DFT results

1. Ca1 Ga2 In2 Ti2 (Imm2): HSE03 density of states within about 0.4 eV of the Fermi energy 0.630 states/eV per atom, highest Γ-point phonon frequency of the simulation cell 248.3 1/cm, alloy formation enthalpy from the I4/mmm parent compounds CaTi2Ga4 and CaTi2In4 31.80 meV/atom
2. MgZn2WO6 (R3), neutral W vacancy, 40-atom cell, from the pure elements: DFT (r2SCAN) E_form 17.08 eV
3. Ge4 Ti6 Zr1 (0001) surface (R-3m), film 7.0 angstroms in thickness: r2SCAN+SOC density of states within about 0.2 eV of the Fermi energy 1.248 states/eV per atom
4. Zr2Ni4ZnAl (P-3m1), (11-20) surface, 10.1 Å film: DFT (PBEsol) density of states within about 0.2 eV of the Fermi energy 0.722 states/eV per atom
5. Au1 Cl1 Rb2 (10-10) surface (R-3m), film 5.4 angstroms in thickness: hybrid DFT (HSE06) nearest-neighbor distance averaged over all atoms 3.305 Å, separation of the film's two opposite outermost atomic planes 4.066 Å, min. internuclear distance 3.201 Å
6. Al1 In2 P3 (010) surface (Cm), film 6.1 angstroms in thickness: DFT (r2SCAN) calculated band gap 0.81 eV
7. Al1 Ca2 Cu3 Ge4 (P-4m2), neutral Ge_Cu (8-fold site), 30 atoms per supercell: DFT (PBEsol) density of states within about 0.4 eV of the Fermi energy 0.247 states/eV per atom
8. ScCu4ZnAl2 (P4/mmm): DFT (r2SCAN) density of states within about 0.4 eV of the Fermi energy 0.359 states/eV per atom
9. Cs2 S1 Se1 Te1 (Cc): hybrid DFT (HSE06) calculated band gap 1.65 eV
10. Fe2 Hf3 In3 (P31m): HSE12 density of states within about 0.4 eV of the Fermi energy 0.499 states/eV per atom
11. Pd1 Se1 Y2 (R-3m), Cl_Se, substitution level 1/7: MS1 (remark: doubtful: it includes the strain energy of another functional's geometry) substitution energy 0.34 eV
12. Ir6 Mn1 Ti5 (001) surface (P2/m), film 19.8 angstroms in thickness: hybrid DFT (HSE06) (remark: not the ground state) magnetic moment 0.34 μB per atom
13. As1 Be1 Li1 (11-20) surface (P63mc), film 9.6 angstroms in thickness: hybrid DFT (HSE06) surface formation energy 0.86 J m⁻²
14. Ge3 Se2 Sn2 Te3 (R3m): MACE-MPA-0 (machine-learned potential) elastic modulus C44 7.91 GPa, VRH Poisson's ratio 0.325, polycrystalline longitudinal elastic wave velocity vl 2.594 km/s, shear sound speed (polycrystalline) 1.320 km/s, θD^el 144.2 K
15. Ge1 Nb1 Ti1 (I4/mmm), Sn_Nb, substitution level 1/10: DFT (r2SCAN) c 14.32 Å, mean distance between the dopant and its 12 nearest neighbours 2.908 Å, volumetric strain based on volume per atom 1.135 %
16. B2 Nb3 (P4/mbm), Mn_Nb (12-fold site), doped with 2.78% manganese: DFT (r2SCAN) density of states within about 0.4 eV of the Fermi energy 0.299 states/eV per atom
17. Nb1 Se6 Te2 W3 (Pm), neutral Te_Se (site 3 of 6), 24-atom supercell, elemental reference states: r2SCAN+rVV10 E_form 0.72 eV
18. Cd2 Mg1 S2 Se1 (Imm2): DFT (PBEsol) volume per atom 25.1 Å3/atom
19. Ca3YAl8 (P3m1), Ti substituting for Ca (next to 12 Al and 4 Ca), 1 in 9: EV93 density of states within about 0.4 eV of the Fermi energy 0.534 states/eV per atom
20. Nb3V3CoRh (R3): LDA (VWN) (remark: doubtful: it includes the strain energy of another functional's geometry) alloy formation enthalpy from the Pm-3 parent compounds Nb6CoRh and V6CoRh 42.54 meV/atom
21. Sc4InN3 (P63/mmc), neutral Sc-on-In antisite, 48-atom cell, from the pure elements: DFT (r2SCAN) E_form 1.68 eV
22. Ca5LaN4 (C2/m), (100) surface, 22.7 Å film: DFT (r2SCAN) E_vac − EF 3.12 eV
23. Ge1 O6 Sn2 Zn1 (R3), Al_Ge, substitution level 1/4: DFT (PBEsol) calculated largest energy gap near the Fermi level 0.550 eV, calculated electronic gap between occupied and empty levels 0.000 eV
24. Cr4 Ni1 (010) surface (Fmmm), film 5.8 angstroms in thickness: DFT (PBEsol) (remark: doubtful) density of states within about 0.2 eV of the Fermi energy 1.195 states/eV per atom, spin polarisation near the Fermi level 5.41 %, max. atomic spin moment ms 1.165 Bohr magnetons